Simulation summary

YAuSb in P3m1, No. 156 by r²SCAN+rVV10 → field gradient Vzz (Au) 11.1 ×10²¹ V/m², field gradient's asymmetry (Au) 0.00, quadrupole coupling size (Au) 146 MHz, highest NQR line (Au) 73.2 MHz
Ti2FeCo3 in P-3m1, No. 164 by r²SCAN+SOC → orbital moments (spins along c, Ti) -0.014 μB, orbital moments (spins along c, Fe) 0.053 μB, orbital moments (spins along a, Ti) -0.014 μB, orbital moments (spins along a, Fe) 0.052 μB
Sr2CuAl in Amm2, No. 38 by r2SCAN → resistivity times mean free path along worst axis 80.8 ×10⁻¹⁶ Ω m²
K3Cu2Cl6 in Immm, No. 71 by r2SCAN → Curie Weiss temperature -16 K, magnon bandwidth 193 meV
K2NiF4-type Ba2PbO4, positive charge carriers (holes) by HSE06+SOC → Seebeck coefficient at 600 K (doping 1e+18 per cm³) 811 μV/K, Seebeck coefficient at 600 K (doping 1e+19 per cm³) 613 μV/K, Seebeck coefficient at 600 K (doping 1e+20 per cm³) 414 μV/K, Seebeck coefficient at 600 K (doping 1e+21 per cm³) 215 μV/K
RbYO2 in R-3m, No. 166, Rb_{i} center, in the growth environment that most promotes this defect by r²SCAN with HSE06 band edges (remark: further charges may be stable) → formation energy with Fermi level in mid gap 3.50 eV
MnIr2Zn in Fm-3m by r²SCAN+SOC → orbital moments (spins along [1 1 −1], Mn) 0.084 μB, orbital moments (spins along [1 −1 0], Ir) -0.002 μB
Ni6RhGe in C2/m, No. 12 by r²SCAN+SOC → orbital moments (spins along [−0.07 0 1], Rh) 0.051 μB, orbital moments (spins along [1 0 0.57], Rh) 0.067 μB
HfTi2Bi in P4/mmm, No. 123 by r2SCAN (remark: The state that began with all its spins parallel has lost its moments, and lies 21 meV per spin above this order in r2SCAN, which is far less than parallel spins do in the model. So its spins don't follow the model, and none of these values can be relied on) → Curie Weiss temperature -341 K
monoclinic ZrO2 in P21/c, No. 14, Ru_{i} center by r²SCAN with HSE06 band edges (remark: further charges may be stable) → transition level above valence band (+2/+1) 2.73 eV, transition level below conduction band (+2/+1) 2.48 eV
MgZn4S5 in P3m1, electrons by HSE06+SOC → highest power factor over relaxation time (300 K) 1.7 ×10¹⁰ W/(m K² s), highest power factor over relaxation time (600 K) 4.3 ×10¹⁰ W/(m K² s), highest power factor over relaxation time (900 K) 8.3 ×10¹⁰ W/(m K² s)
IrPdSb6 in C2/m, No. 12 by r²SCAN+rVV10 → field gradient Vzz (Ir) -3.12 ×10²¹ V/m², field gradient's asymmetry (Ir) 0.96, quadrupole coupling size (Ir) 61.6 MHz, highest NQR line (Ir) 35.2 MHz
BaCa3Si10O6N12 in P1, No. 1 by r2SCAN (remark: signs depend on the cell's orientation) → Pockels coefficient (r11) 0.29 pm/V
LaBiV2O8 in I-4m2, No. 119 by r2SCAN (remark: signs depend on the cell's orientation) → second-harmonic coefficient (d31) -0.14 pm/V
CuIn3P2Te2 in P-4m2, No. 115 by HSE06+SOC → undoped Seebeck coefficient with scattering by density of states (300 K) -1090 μV/K
La6Ru2RhAu in R3, No. 146 by r2SCAN → field gradient Vzz (Au) -16.9 ×10²¹ V/m², field gradient's asymmetry (Au) 0.00, quadrupole coupling size (Au) 224 MHz, highest NQR line (Au) 112 MHz
PtCuAu3 in C2/c, No. 15 by r2SCAN → field gradient Vzz (Pt) -4.81 ×10²¹ V/m², field gradient's asymmetry (Pt) 0.29
La2Rh3IrGa4 in P-4m2, No. 115, Ir-193 Moessbauer spectrometry by r2SCAN → quadrupole splitting (Ir) 1.41 mm/s, field gradient Vzz (Ir) 9.12 ×10²¹ V/m², field gradient's asymmetry (Ir) 0.00
F-43m InSb(111)A on Ibam SiS2(100) by r²SCAN+rVV10 → work of separation 0.14 J/m², shortest distance across 3.28 Å, interface dipole 0.25 eV
CaY2Ru in P4/mmm, No. 123 by r2SCAN → magnetic moment 0.00 μB/atom
YTiFe11C in Imm2, No. 44 by r²SCAN+SOC → orbital moments (spins along a, Y) -0.007 μB, orbital moments (spins along a, Ti) -0.018 μB, orbital moments (spins along b, Y) -0.006 μB, orbital moments (spins along b, Ti) -0.020 μB, orbital moments (spins along b, C) -0.004 μB
Cu13Au2 in P-1, No. 2, Au-197 Moessbauer spectrometry by r2SCAN → quadrupole splitting (Au) 0.28 mm/s, field gradient Vzz (Au) 2.47 ×10²¹ V/m², field gradient's asymmetry (Au) 0.65
RbPu2O6 in P-1, No. 2 by r2SCAN → magnetic moment 0.56 μB/atom
IrAsO4 in I41md, No. 109, Ir-193 Moessbauer spectrometry by r2SCAN → quadrupole splitting (Ir) -1.99 mm/s, field gradient Vzz (Ir) -12.4 ×10²¹ V/m², field gradient's asymmetry (Ir) 0.51